Computed values

We ran RPBE on Y at the Σ5 (310)[001] symmetric tilt grain boundary in bcc Mo (one solute atom per 0.78 nm²) (remark: the same calculation in r2SCAN missed its lab check) and found that its segregation energy at the most stable site, relative to a substitutional site in bulk Mo (negative = favorable segregation) is -1.02 eV.
When interfacial Ag at coincident Mo(110)/Ru(0001) (solute on the most open Mo site, 1.05 nm² per solute atom, 15:16 surface-cell match, 24.7° rotation, Ru strain 3% and 0.9%) is calculated with r2SCAN meta-GGA (remark: not checked against measurements; an idealized interface, with no sites tried inside the Ru), the solute segregation energy, referenced to a substitutional site in bulk Mo (negative values favour segregation) is -0.57 eV.
We ran DFT (PBEsol) on Sb at the Mo(110)/TiN(111) coincidence interface with Ti-terminated TiN (area per solute 0.98 nm², supercell with 14:13 surface cells, rotation angle 0.8°, in-plane strains in TiN of 0.2% and -2.7%) (remark: not checked against measurements; an idealized interface, with no sites tried inside the TiN) and found that its segregation energy at the most stable site, relative to a substitutional site in bulk Mo (negative = favorable segregation) is -0.94 eV.
When Zn-segregated Mo(110)/3C-SiC(111) coincidence interface, Si-terminated (solute on the most compressed Mo site, one per 0.84 nm², 6:5 cell match, 19.5° rotation, SiC strain 2.3% and 0.2%) is calculated with r2SCAN meta-GGA (remark: not checked against measurements; an idealized interface, with no sites tried inside the SiC), the solute segregation energy, referenced to a substitutional site in bulk Mo (negative values favour segregation) is 0.05 eV.
We ran DFT (PBEsol) on ruthenium at the Mo(110)//bcc Ta(110) coincidence interphase boundary (one solute per 0.63 nm² of interface, lattice-matched at 9:8 surface cells with a 19.5° twist, mismatch strain of 1.1% and 1.1% taken up by Ta) (remark: not checked against measurements; an idealized interface, with no sites tried inside the Ta; an atom of the conductor has entered the other material) and found that its segregation energy at the most stable site, relative to a substitutional site in bulk Mo (negative = favorable segregation) is -1.19 eV.